Task: estimate the DFT (r2SCAN) result for K2Ge(OH)6 (R-3).
Answer: electron DOS effective mass 0.44 m₀, N_C (300 K) 7.3e+18 cm^-3, energy separation to the next conduction band 3.26 eV, m_h* 9.8 m₀, DOS effective mass m*_DOS (holes) 21 m₀ and 300 K effective density of valence-band states N_V 2.3e+21 cm^-3

Task: estimate the DFT (r2SCAN) result for Al₃CsP₆O₂₀ (Aea2).
Answer: electron DOS effective mass 0.52 m₀, N_C (300 K) 9.5e+18 cm^-3, energy separation to the next conduction band 0.97 eV, m_h* 5.2 m₀, DOS effective mass m*_DOS (holes) 4.8 m₀ and 300 K effective density of valence-band states N_V 2.6e+20 cm^-3

Task: estimate the DFT (r2SCAN) result for LaRuO4F (C2/m).
Answer: electron DOS effective mass 11 m₀, N_C (300 K) 9.3e+20 cm^-3, separation between the lowest conduction band and the next one of the same spin 0.00 eV, m_h* 7.2 m₀, DOS effective mass m*_DOS (holes) 7.2 m₀ and 300 K effective density of valence-band states N_V 4.8e+20 cm^-3

Q: What does DFT (r2SCAN) give for Al2SiO5 (Pnnm)?
A: The electron DOS effective mass is 0.47 m₀, the N_C (300 K) is 8e+18 cm^-3, the energy separation to the next conduction band is 1.90 eV, the m_h* is 4.1 m₀, the DOS effective mass m*_DOS (holes) is 4.3 m₀ and the 300 K effective density of valence-band states N_V is 2.3e+20 cm^-3.

Task: estimate the r²SCAN+U result for double perovskite Ti₂FeCaO₆.
Answer: electron DOS effective mass 0.64 m₀, N_C (300 K) 1.3e+19 cm^-3, separation between the lowest conduction band and the next one of the same spin 0.04 eV, energy offset to the CBM of the other spin channel 0.07 eV, m_h* 12 m₀ and DOS effective mass m*_DOS (holes) 5.1 m₀

Task: estimate the DFT (r2SCAN) result for Cu₂GdNdO₂S₂ (P4mm).
Answer: electron DOS effective mass 0.40 m₀, N_C (300 K) 6.3e+18 cm^-3, separation between the lowest conduction band and the next one of the same spin 0.33 eV, m_h* 1.3 m₀, DOS effective mass m*_DOS (holes) 2.7 m₀ and 300 K effective density of valence-band states N_V 1.1e+20 cm^-3

Q: What does r²SCAN+rVV10 give for FrCl₃ (Pnma)?
A: The electron DOS effective mass is 13 m₀, the N_C (300 K) is 1.2e+21 cm^-3, the energy separation to the next conduction band is 0.00 eV, the m_h* is 2.5 m₀, the DOS effective mass m*_DOS (holes) is 3.4 m₀ and the 300 K effective density of valence-band states N_V is 1.5e+20 cm^-3.

Task: estimate the r²SCAN+rVV10 result for AsI3F6 (P-1).
Answer: electron DOS effective mass 6.5 m₀, N_C (300 K) 4.1e+20 cm^-3, energy separation to the next conduction band 0.02 eV, m_h* 2.6 m₀, DOS effective mass m*_DOS (holes) 4.1 m₀ and 300 K effective density of valence-band states N_V 2.1e+20 cm^-3

Q: What does DFT (r2SCAN) give for CeAsO₄Cl (C2/m)?
A: The electron DOS effective mass is 38 m₀, the N_C (300 K) is 5.9e+21 cm^-3, the energy separation to the next conduction band is 0.00 eV, the m_h* is 2.0 m₀, the DOS effective mass m*_DOS (holes) is 9.2 m₀ and the 300 K effective density of valence-band states N_V is 7e+20 cm^-3.

Task: estimate the DFT (r2SCAN) result for Cs₂SiF₆ (Fm3̄m).
Answer: electron DOS effective mass 0.53 m₀, N_C (300 K) 9.6e+18 cm^-3, energy separation to the next conduction band 1.25 eV and energy separation ΔE to the next valence band 0.00 eV

Q: What does r²SCAN+U give for Mn₃NiZn₂O₈ (C2/m)?
A: The electron DOS effective mass is 0.97 m₀, the N_C (300 K) is 2.4e+19 cm^-3, the separation between the lowest conduction band and the next one of the same spin is 0.62 eV, the energy offset to the CBM of the other spin channel is 1.24 eV, the m_h* is 2.0 m₀ and the DOS effective mass m*_DOS (holes) is 1.3 m₀.

Q: What does DFT (r2SCAN) give for Ag₄K₂Se₃ (C2/m)?
A: The electron DOS effective mass is 0.22 m₀, the N_C (300 K) is 2.5e+18 cm^-3, the energy separation to the next conduction band is 1.06 eV, the m_h* is 0.35 m₀, the DOS effective mass m*_DOS (holes) is 0.73 m₀ and the 300 K effective density of valence-band states N_V is 1.6e+19 cm^-3.

Task: estimate the DFT (r2SCAN) result for TcCs₃F₇ (P4/mbm).
Answer: electron DOS effective mass 18 m₀, N_C (300 K) 2e+21 cm^-3, separation between the lowest conduction band and the next one of the same spin 0.00 eV, energy offset to the CBM of the other spin channel 1.47 eV, DOS effective mass m*_DOS (holes) 24 m₀ and 300 K effective density of valence-band states N_V 3e+21 cm^-3

Q: What does DFT (r2SCAN) give for AuCs₃F₆ (P4/mnc)?
A: The electron DOS effective mass is 2.3 m₀, the N_C (300 K) is 9e+19 cm^-3, the energy separation to the next conduction band is 0.00 eV, the m_h* is 1.8 m₀, the DOS effective mass m*_DOS (holes) is 16 m₀ and the 300 K effective density of valence-band states N_V is 1.5e+21 cm^-3.

Task: estimate the r²SCAN+rVV10 result for PuHoNa₂Te₄ (P2/m).
Answer: electron DOS effective mass 12 m₀, N_C (300 K) 1e+21 cm^-3, separation between the lowest conduction band and the next one of the same spin 0.01 eV, m_h* 0.57 m₀, DOS effective mass m*_DOS (holes) 0.71 m₀ and 300 K effective density of valence-band states N_V 1.5e+19 cm^-3

Q: What does r²SCAN+rVV10 give for Gd(NO3)3·6H2O (P-1)?
A: The electron DOS effective mass is 8.5 m₀, the N_C (300 K) is 6.2e+20 cm^-3, the separation between the lowest conduction band and the next one of the same spin is 0.08 eV, the energy offset to the CBM of the other spin channel is 0.01 eV, the m_h* is 39 m₀ and the DOS effective mass m*_DOS (holes) is 12 m₀.

Task: estimate the r²SCAN+rVV10 result for GdAsTe (Pnma).
Answer: electron DOS effective mass 0.36 m₀, N_C (300 K) 5.4e+18 cm^-3, separation between the lowest conduction band and the next one of the same spin 0.00 eV, m_h* 0.40 m₀, DOS effective mass m*_DOS (holes) 1.2 m₀ and 300 K effective density of valence-band states N_V 3.4e+19 cm^-3

Q: What does r²SCAN+U give for Ce₃B₂O₆Cl₃ (P6₃/m)?
A: The electron DOS effective mass is 23 m₀, the N_C (300 K) is 2.8e+21 cm^-3, the separation between the lowest conduction band and the next one of the same spin is 0.00 eV, the energy offset to the CBM of the other spin channel is 0.81 eV, the DOS effective mass m*_DOS (holes) is 31 m₀ and the 300 K effective density of valence-band states N_V is 4.2e+21 cm^-3.

Q: What does r²SCAN+U give for ULiNa₂O₄ (I4/mmm)?
A: The electron DOS effective mass is 8.8 m₀, the N_C (300 K) is 6.5e+20 cm^-3, the separation between the lowest conduction band and the next one of the same spin is 0.00 eV, the DOS effective mass m*_DOS (holes) is 44 m₀, the 300 K effective density of valence-band states N_V is 7.2e+21 cm^-3 and the spacing between the uppermost valence band and the next one of like spin is 1.07 eV.

Task: estimate the DFT (r2SCAN) result for Mg₁₁Ba₆F₃₄ (P1̄).
Answer: electron DOS effective mass 0.52 m₀, N_C (300 K) 9.4e+18 cm^-3, energy separation to the next conduction band 1.04 eV, DOS effective mass m*_DOS (holes) 19 m₀, 300 K effective density of valence-band states N_V 2.1e+21 cm^-3 and energy separation ΔE to the next valence band 0.35 eV

Q: What does DFT (r2SCAN) give for Au₂AmS₄O₁₆ (C2/m)?
A: The electron DOS effective mass is 13 m₀, the N_C (300 K) is 1.1e+21 cm^-3, the separation between the lowest conduction band and the next one of the same spin is 0.20 eV, the energy offset to the CBM of the other spin channel is 0.23 eV, the m_h* is 3.9 m₀ and the DOS effective mass m*_DOS (holes) is 4.8 m₀.

Q: What does r²SCAN+rVV10 give for C₂₈H₃₆S₂ (P1̄)?
A: The electron DOS effective mass is 3.6 m₀, the N_C (300 K) is 1.7e+20 cm^-3, the energy separation to the next conduction band is 0.68 eV, the m_h* is 5.7 m₀, the DOS effective mass m*_DOS (holes) is 5.1 m₀ and the 300 K effective density of valence-band states N_V is 2.8e+20 cm^-3.

Q: What does DFT (r2SCAN) give for LuSrLiS₃ (C2/m)?
A: The electron DOS effective mass is 0.46 m₀, the N_C (300 K) is 7.7e+18 cm^-3, the energy separation to the next conduction band is 0.92 eV, the m_h* is 1.1 m₀, the DOS effective mass m*_DOS (holes) is 1.8 m₀ and the 300 K effective density of valence-band states N_V is 6.3e+19 cm^-3.

Q: What does r²SCAN+rVV10 give for BaNaP (P6̄2m)?
A: The electron DOS effective mass is 0.47 m₀, the N_C (300 K) is 8.2e+18 cm^-3, the energy separation to the next conduction band is 0.48 eV, the m_h* is 0.44 m₀, the DOS effective mass m*_DOS (holes) is 0.54 m₀ and the 300 K effective density of valence-band states N_V is 1e+19 cm^-3.

Q: What does r²SCAN+rVV10 give for C₁₇H₁₄FNO₃ (P2₁)?
A: The electron DOS effective mass is 15 m₀, the N_C (300 K) is 1.4e+21 cm^-3, the energy separation to the next conduction band is 0.00 eV, the m_h* is 19 m₀, the DOS effective mass m*_DOS (holes) is 12 m₀ and the 300 K effective density of valence-band states N_V is 1e+21 cm^-3.

Task: estimate the r²SCAN+rVV10 result for Ra3SrSe4 (Cmmm).
Answer: electron DOS effective mass 0.66 m₀, N_C (300 K) 1.3e+19 cm^-3, energy separation to the next conduction band 0.05 eV, m_h* 0.89 m₀, DOS effective mass m*_DOS (holes) 3.1 m₀ and 300 K effective density of valence-band states N_V 1.3e+20 cm^-3

Q: What does r²SCAN+rVV10 give for Pa₂Rb₂Te₅ (Cmce)?
A: The electron DOS effective mass is 1.3 m₀, the N_C (300 K) is 3.7e+19 cm^-3, the separation between the lowest conduction band and the next one of the same spin is 0.05 eV, the energy offset to the CBM of the other spin channel is 0.38 eV, the m_h* is 4.4 m₀ and the DOS effective mass m*_DOS (holes) is 2.7 m₀.

Task: estimate the r²SCAN+U result for V₄TiCoO₁₂ (C2).
Answer: electron DOS effective mass 2.6 m₀, N_C (300 K) 1e+20 cm^-3, separation between the lowest conduction band and the next one of the same spin 0.07 eV, energy offset to the CBM of the other spin channel 0.36 eV, m_h* 9.5 m₀ and DOS effective mass m*_DOS (holes) 7.3 m₀

Task: estimate the DFT (r2SCAN) result for In₂ZnMgF₆ (Fm3̄m).
Answer: electron DOS effective mass 1.1 m₀, N_C (300 K) 2.8e+19 cm^-3, energy separation to the next conduction band 1.31 eV, m_h* 1.6 m₀, DOS effective mass m*_DOS (holes) 3.6 m₀ and 300 K effective density of valence-band states N_V 1.7e+20 cm^-3

Q: What does r²SCAN+U give for IrNiAcO₆ (P312)?
A: The electron DOS effective mass is 3.3 m₀, the N_C (300 K) is 1.5e+20 cm^-3, the separation between the lowest conduction band and the next one of the same spin is 0.16 eV, the m_h* is 6.2 m₀, the DOS effective mass m*_DOS (holes) is 7.7 m₀ and the 300 K effective density of valence-band states N_V is 5.4e+20 cm^-3.

Task: estimate the r²SCAN+rVV10 result for UPbRb₂Te₄ (P2/m).
Answer: electron DOS effective mass 5.5 m₀, N_C (300 K) 3.2e+20 cm^-3, separation between the lowest conduction band and the next one of the same spin 0.22 eV, m_h* 1.3 m₀, DOS effective mass m*_DOS (holes) 3.0 m₀ and 300 K effective density of valence-band states N_V 1.3e+20 cm^-3

Q: What does r²SCAN+U give for MoBi₃O₇ (C2)?
A: The electron DOS effective mass is 6.5 m₀, the N_C (300 K) is 4.2e+20 cm^-3, the separation between the lowest conduction band and the next one of the same spin is 0.03 eV, the m_h* is 4.1 m₀, the DOS effective mass m*_DOS (holes) is 3.6 m₀ and the 300 K effective density of valence-band states N_V is 1.7e+20 cm^-3.